Computed values

a peroxide-type STH defect (q = +2) in a-InGaZnO$_{4}$ (low density, 4.75 g cm⁻³) (within a few Å of an O site at E$_{V}$, initially d(O–Zn) = 1.92, 1.94 Å and d(O–In) = 2.12 Å) was studied in HISS (remark: a learned potential made the glass; not checked against measurements, and a related check on crystals missed; a single hole may be bound too weakly; one site in one model; includes a lasting rearrangement of the glass), where its E$_{c}$ − ε(+1/+2) equals 1.77 eV and its ε(+1/+2) − E$_{v}$ equals 1.63 eV.